Compound	Symmetry	System	Functional	Remark	Result
NH3-facilitated water attack on cluster-modeled SiO2 (Si(OH)3-OSi(OH)3) with Si-O bond rupture in an aqueous medium	-	3 further explicit waters, etchant at 1 mol/L, associative path	ωB97M-V/SMD//B3LYP-D4	this method missed its lab check	gas-phase electronic energy component of the Gibbs free energy of activation at 25 °C -49.1 kJ/mol; continuum solvation contribution to ΔG‡ at 25 °C 19.1 kJ/mol; zero-point energy contribution to the Gibbs free energy of activation at 25 °C 20.5 kJ/mol; thermal enthalpy correction to ΔG‡ (excluding ZPE) at 25 °C -6.7 kJ/mol; ΔG‡ − ΔH‡ at 25 °C (entropic term, −TΔS‡) 70.2 kJ/mol
coherent epitaxial Ag film on Pt(111)	-	-	RPBE	the same calculation in r2SCAN+rVV10 missed its lab check on wetting	wetting energy per atom for monolayer 1 (relative to unstrained bulk metal, negative if wetting is favorable) -0.25 eV; energy cost per atom of growing monolayer 2 from strain-free bulk metal 0.00 eV; energy cost per atom of growing monolayer 3 from strain-free bulk metal 0.06 eV; change in surface energy on adding the first monolayer, relative to the bulk metal -0.59 J/m2; Eb per atom at 1 ML vs. free atoms (positive = bound) 2.27 eV; energy per film atom to move the first monolayer from on top of the substrate to just below its top layer 0.09 eV
PdO2	P42/mnm	-	optB88-vdW//rev-vdW-DF2	not checked against measurements; counts from a falsely ferromagnetic state of an element; has imaginary modes; open d shells are described poorly without a U	ΔfG at T = 200 °C, harmonic, referenced to Pd(s) + O2(g) at p(O2) = 1 bar -0.210 eV atom⁻¹; ΔfG at T = 300 °C, harmonic, referenced to Pd(s) + O2(g) at p(O2) = 1 bar -0.155 eV atom⁻¹; ΔfG at T = 400 °C, harmonic, referenced to Pd(s) + O2(g) at p(O2) = 1 bar -0.100 eV atom⁻¹
SiHF3 adsorbed on Ru/Si-terminated CsCl-type RuSi(110)	-	-	rev-vdW-DF2	a pose with a barely broken bond is lower; some starts fell apart, so it may be short-lived	ZPE change on adsorption 0.02 eV; Bader net charge Q_ads -0.05 e; adsorption-induced work function change at a coverage of one adsorbate per 0.97 nm² 0.06 eV; highest harmonic vibrational frequency of the adsorbate 2289 1/cm
polar Pca2₁ Hf0.5Zr0.5O2 with cation-site fractions of 3.12% Ga and 3.12% Ta	-	stress-free, one quasi-random Hf15Zr15GaTaO64 cell, lowest unconstrained path found for polarization reversal in 32 formula units	HSE06 on r2SCAN+rVV10 geometries	-	calculated bandgap energy (at the transition state) 5.63 eV
isolated system of one neutral neon atom and one neutral sulfur atom	-	lowest electronic state found, relative to the separate atoms	scalar-relativistic CCSD(T)	not checked against measurements	V(r = 0.8 Å) 87.23 eV; V(r = 0.9 Å) 52.32 eV; V(r = 1 Å) 32.33 eV; V(r = 1.1 Å) 20.57 eV; V(r = 1.2 Å) 13.47 eV; V(r = 1.3 Å) 9.094 eV
polar orthorhombic (Pca21) ZrO2 with Co on 6.25% of the cation sites and compensating vacancies on 3.12% of the O sites	-	stress-free, one quasi-random Zr30Co2O62 cell, single domain, axis 1 the long one and 3 along the polarization as counted from fluorite	GGA-PBEsol	not checked against measurements	elastic tensor component C11 313 GPa; elastic tensor component C22 341 GPa; elastic tensor component C33 350 GPa; elastic tensor component C23 119 GPa; elastic tensor component C13 103 GPa; elastic tensor component C12 124 GPa
isolated system of one neutral helium atom and one neutral krypton atom	-	lowest electronic state found, the interaction energy over the bare nuclei's repulsion	scalar-relativistic r2SCAN	this method missed its lab check on noble gases' repulsion below 80 eV	Coulomb screening function at an internuclear distance of 0.3 Å 0.182; Coulomb screening function at an internuclear distance of 0.35 Å 0.152; Coulomb screening function at an internuclear distance of 0.4 Å 0.130; Coulomb screening function at an internuclear distance of 0.45 Å 0.111; Coulomb screening function at an internuclear distance of 0.5 Å 0.0939; Coulomb screening function at an internuclear distance of 0.6 Å 0.0675
amorphous indium gallium zinc oxide with an atomic ratio of In:Ga:Zn = 1:3:6	-	O atom (bonded to 1 In and 3 Zn; 3.52 Å from the defect) at an O vacancy (charge +2; the missing O was bonded to 1 In and 2 Zn; nearest metals In at 2.3 Å, Zn at 2.6 Å, Zn at 2.9 Å, Zn at 2.9 Å and Zn at 3.1 Å)	HSE06 on r2SCAN geometries	such values missed their lab check; a learned potential made the glass; the sign means little, as η is near 1	C_Q (e²qQ/h) of ¹⁷O -1.94 MHz
initially bare AlN(10-10), after replacing 6.5 N per nm² by 3 F each	-	reaction N(surface) + 3/2 F2(g) → 3 F(surface) + 1/2 N2(g), 0.93 nm² cell	HSE06//r2SCAN+rVV10	not checked against measurements; a rebuilt layer, which a real surface needn't reach	coverage-averaged reaction energy, 0 → this coverage -12.36 eV
breaking of the Si-N bond in a cluster model of SiCN, Si(OH)3-NHCH3, on reaction with H3PO4 in the aqueous phase	-	3 further explicit waters, etchant at 1 mol/L, associative path	r2SCAN-D4/SMD//B3LYP-D4	this method missed its lab check; the change with temperature is unreliable; ωB97M-V's Si-N barriers are far below those from measured etch rates	log10 of the pseudo-first-order Eyring rate constant per bond in s⁻¹ at 80 °C and 1 mol/L etchant 8.8; log10 of the pseudo-first-order Eyring rate constant per bond in s⁻¹ at 160 °C and 1 mol/L etchant 9.7
splitting of Al(C2H5)Cl2* into AlCl2* + C2H5* on the mixed aluminum/cobalt-terminated CoAl(110) surface	-	-	harmonic transition-state theory on optB88-vdW//rev-vdW-DF2	the same calculation in rev-vdW-DF2 missed its lab check on barriers	log10 of the rate constant of the forward reaction in s⁻¹ at 200 °C 6.5; log10 of the rate constant of the forward reaction in s⁻¹ at 300 °C 7.5; log10 of the rate constant of the forward reaction in s⁻¹ at 400 °C 8.1; log10(k_rev/s⁻¹) at 300 °C, per site at unit coverages 6.6; log10 of the reactive sticking coefficient at 300 °C 0.0
monoclinic InGaZnO4	P2/m	Hf–O complex (Hf_In–O_i), Ga and Zn ordered in rows, charge +2, spin 1/2, on the In site with 6 O at a mean 2.19 Å, about Cs symmetry, nucleus: In with 6 O at 2.09 to 2.27 Å, 2.98 Å from the atom with the most spin, mean of 2 alike	HSE06	the isotropic part lacks core polarization	smallest-magnitude principal value of the ¹¹⁵In hyperfine tensor -28.8 MHz; indium-115 hyperfine tensor eigenvalue with the second-largest absolute value -48.3 MHz; ¹¹⁵In HFC tensor principal value of greatest magnitude -50.4 MHz
TaN/Zn0.67Mg0.33O/TaN stack in short circuit ((0001)-oriented wurtzite film, N-terminated (111) electrodes)	-	8 cation planes thick, ordered alloy with zigzag chains of the rarer cation, rock-salt TaN strained to fit the film, abrupt single-domain model, at the interface that the polarization points away from	r2SCAN+rVV10	not checked against measurements; an electrode reconstructed	film–electrode spacing, measured from the outermost cations to the first electrode plane 2.86 Å; Δz_buckling (first electrode layer) 0.01 Å; Bader charge summed over the near half of the electrode, per interface area 2.51 e/nm²; mean Bader charge q_Bader of the film's outermost O -1.37 e; height of the film's outermost O atom relative to its last cation plane 0.57 Å
*SiBr2I2 → *SiBr2I + *I on C54-TiSi2(111) (Si-terminated)	-	-	harmonic transition-state theory on RPBE//rev-vdW-DF2	the reactant is unbound in this method, so this means little	log10 of the rate constant of the forward reaction in s⁻¹ at 200 °C 9.9; log10 of the rate constant of the forward reaction in s⁻¹ at 300 °C 10.5; log10 of the rate constant of the forward reaction in s⁻¹ at 400 °C 10.9
SiI3OC(CH3)(CHC(CH3)(O)) surface species on Ni/Si-terminated NiSi(111)	-	-	r2SCAN+rVV10//rev-vdW-DF2	the same calculation in rev-vdW-DF2 missed its lab check on binding energies; a lower, chelated state may have been missed	ΔG of adsorption at 200 °C and a pressure of 10 Pa, harmonic adsorbate model -1.13 eV; ΔG of adsorption at 300 °C and a pressure of 10 Pa, harmonic adsorbate model -0.81 eV; ΔG of adsorption at 400 °C and a pressure of 10 Pa, harmonic adsorbate model -0.48 eV
TMIn on the bare GaAs(110) surface	-	coverage 0.74 per nm², reacted: split into InC2H6 (on As) and CH3 (on Ga), 1 In-C bond opened	r2SCAN+rVV10	this method missed its lab check; other products may be lower	reactive adsorption energy from the gas (negative if exothermic) -1.81 eV
2H-MoTe2	P63/mmc	interstitial Al, in the growth that favours it most, with chemical potentials relative to the elements of -0.78 eV for Al	r2SCAN+rVV10 with HSE06 band edges + a hydrogenic model with r2SCAN's band mass	a lower state may be missing; not checked against measurements	E_form at the VBM (q = 0) 3.05 eV
bare Si(100), with buckled dimers (p(2×2))	-	Si atom (in C2H6ClSi; bonded to 2 C and Cl, and to Si of the surface) of reacted SiMe2Cl2 (split into C2H6ClSi (on Si) and Cl (on Si)), coverage 0.85 per nm²	HSE06 ΔSCF on r2SCAN+rVV10 geometries	not checked against measurements; other products may be lower	core-level Si 2p3/2 binding-energy shift (relative to Si bonded to 2 C and 2 Cl in gaseous SiMe2Cl2) -2.29 eV
[Ni(C3H3O4)(H2O)4]⁺ dissolved in water	-	octahedral, triplet, ligand bound by 2 carboxyl O, protonated at carboxyl O; ligand, in any protonation state: malonate	ωB97M-V/SMD//B3LYP-D4 with no outer waters	-	minimum Wiberg bond order between Ni and a carboxyl O of the ligand 0.16; highest Ni–O(carboxyl) Wiberg bond order 0.21; min. Ni–O(aqua) Wiberg bond order (WBO) 0.15; Ni–H₂O Wiberg bond order (highest value) 0.16
zincblende GaP	F-43m	diffusion of interstitial Si, path: the lowest for long-range travel, charge 0	HSE06	a rival form or path lies close; not checked against measurements	lowest principal value of the elastic dipole difference, saddle point minus orientation-averaged ground state (positive = expansive) -5.8 eV; intermediate principal value of the saddle-point elastic dipole tensor relative to the orientation-averaged ground state (positive = expansive) -2.1 eV; maximum eigenvalue of the elastic dipole difference P_saddle − ⟨Pgs⟩, with ⟨ ⟩ the average over orientations (positive = expansive) 0.3 eV
regular Si-Si bond with added N near the interface of nitrided SiO2 on Si(001)	-	1.2 Å into the Si from interface 1	HISS	one site in one model; shallow levels aren't counted	energetically favored charge state with EF at the VBM of silicon 0.00 e; stable charge state with the Fermi level at the conduction band minimum of Si -1 e
aqueous cleavage of the Si-O bond of Si(OPO(OH)2)(OSiH3)2-OSiH3 (a cluster model of SiO2) by H3PO4	-	3 further explicit waters, etchant at 1 mol/L, an alternative to the lowest path found, associative path	PBE0-D3(BJ)/SMD//B3LYP-D4	this method missed its lab check	largest free energy barrier at 25 °C measured from the reactants or any preceding minimum 48.7 kJ/mol
gas-phase reaction InCl2(NMe2) → InCl(NMe2) + Cl	-	-	CCSD(T)//PBE0-D3(BJ)	not checked against measurements	bond dissociation enthalpy (BDE) at 298 K 357.6 kJ/mol